Simulation summary

LAK on r²SCAN geometries predicts that a metal with a share of the trapped electrons at an O vacancy holding one H (charge -1; with two electrons trapped on metals) in underdense amorphous InGaZnO4 of density 4.75 g/cm³ (remark: such values missed their lab check, which had only other elements; a learned potential made the glass; some sites may ionize in a larger cell; some sites aren't minima in HSE06; some sites include a lasting rearrangement of the glass; most sites are probably less stable than at charge +1) has an unsigned ¹¹⁵In QCC (C_Q), avg. of the 11 sites with In–O CN of 4 of 232 MHz.